Simulation summary

2H-carborundum
functional: Tersoff (force field)
E − E_ZB: 0.00 meV atom⁻¹

aluminium arsenide [Cmcm]
functional: DFT-LDA
remark: doubtful: it includes the strain energy of another functional's geometry
E − E_ZB: 209.6 meV atom⁻¹

boron monophosphide [Fm-3m]
functional: DFT (r2SCAN)
remark: doubtful: it includes the strain energy of another functional's geometry
E − E_ZB: 1199 meV atom⁻¹

hexagonal gallium monophosphide
functional: GFN1-xTB (tight binding)
E − E_ZB: 6.80 meV atom⁻¹

rock-salt zinc monoselenide
functional: rSCAN
remark: doubtful: it includes the strain energy of another functional's geometry
E − E_ZB: 339.7 meV atom⁻¹

rock-salt CdS [Fm-3m], started as Pmmn
functional: r2SCAN+rVV10
remark: doubtful: it includes the strain energy of another functional's geometry
E − E_ZB: 40.03 meV atom⁻¹